Calculated properties

compound & space group & theory & remark & result \\
\hline
junction between GaAs$_{0.75}$P$_{0.25}$ and Al$_{0.1875}$Ga$_{0.8125}$As$_{0.8125}$P$_{0.1875}$, strained to GaAs (001) & - & HSE06 + spin-orbit coupling & - & electron barrier from the first layer into the second layer 0.0802 eV; hole barrier from the first layer into the second layer 0.0976 eV; theoretical energy gap of the first layer 1.51 eV; theoretical energy gap of the second layer 1.68 eV \\
SnSe$_{2}$/PdS$_{2}$ heterobilayer & - & r2SCAN+rVV10 & - & binding energy between the layers 14.4 meV/Å^2; interlayer separation 3.29 Å; interface dipole 0.0397 eV \\
P4$_{2}$/mnm MgF$_{2}$ (100) on P4$_{2}$/mnm FeF$_{2}$ (001), fit 2 & - & r2SCAN+rVV10 with HSE06 band edges & - & hole barrier from the film into the substrate -4.04 eV; electron barrier from the substrate into the film 1.89 eV \\
Cmcm YGe (111)/P$\bar{3}$m1 CaZn$_{2}$P$_{2}$ (0001) interface & - & r2SCAN+rVV10 & this method failed a lab check: work of separation & work of separation 1.30 J/m^2 \\
R-3m Sb(0001) on R-3m Sb2Te2Se(0001) & - & r2SCAN+rVV10 & - & closest atomic contact across the interface 3.73 Å; interface dipole -0.128 eV \\
P6$_{3}$/mmc LaSeF (0001)/Cmcm CaSO$_{4}$ (100) interface & - & r2SCAN+rVV10 & - & work of separation 0.454 J/m^2; closest atomic contact across the interface 2.12 Å; interface dipole -0.349 eV \\
ZrSe$_{3}$ monolayer contacted by Pb (100) & - & r2SCAN+rVV10 with HSE06 band edges & the sheet didn't stay whole; this method failed a lab check: a barrier's change between two contacts, against spectra & n-SBH 0.688 eV; p-SBH 0.536 eV \\
WTe$_{2}$/PtTeSe heterobilayer & - & HSE06 with r2SCAN's spin-orbit shift & - & theoretical energy gap of the bottom layer 1.13 eV; theoretical energy gap of the top layer 1.14 eV \\
Fm$\bar{3}$m RbBr (100) on Pmc2$_{1}$ ScAlN$_{2}$ (010) [wurtzite (10-10)] & - & r2SCAN+rVV10 with HSE06 band edges & - & hole barrier from the film into the substrate -2.93 eV; electron barrier from the substrate into the film -1.78 eV \\
Si$_{0.7}$Hf$_{0.3}$O$_{2}$/4H-SiC insulator-semiconductor interface & - & r2SCAN with hybrid band edges & a learned potential made the glass & valence-band offset ΔE$_{v}$ (hole barrier) 3.17 eV \\
Cu$_{13}$Ag$_{7}$ & P1 & r2SCAN & - & theoretical density 9.66 g/cm3; formation energy ΔE$_{cp}$ relative to the most competing phases 109 meV per atom; cohesive energy E$_{c}$ 3.43 eV per atom; DOS(E$_{F}$) 0.29 per eV per atom \\
HfS$_{2}$/GaS heterobilayer & - & r2SCAN+rVV10 with HSE06 band edges & - & electron barrier from the bottom layer into the top layer -1.34 eV \\
Cmcm SnSe (010)/Cmce LaOS (201) interface & - & r2SCAN+rVV10 & - & work of separation 0.590 J/m^2; closest atomic contact across the interface 2.15 Å; interface dipole 0.849 eV \\
P41212 SiO2(001) on R-3c Cr2O3(10-11), fit 2 & - & r2SCAN+rVV10 & - & work of separation 2.90 J/m^2; closest atomic contact across the interface 1.63 Å; interface dipole 3.12 eV \\
Cmcm KCuO$_{2}$ (110)/I$\bar{4}$2d CuGaSe$_{2}$ (101) interface & - & r2SCAN+rVV10 & - & work of separation 0.525 J/m^2; closest atomic contact across the interface 1.91 Å; interface dipole -1.92 eV \\
amorphous SiO2/HfO2 with an oxide layer of 75% Sc and 25% Eu & - & r2SCAN & a learned potential made the glass & ΔVt -0.112 V; added thickness 2.26 Å; formation energy E$_{f}$ per cation (crystalline oxide reference) 0.075 eV \\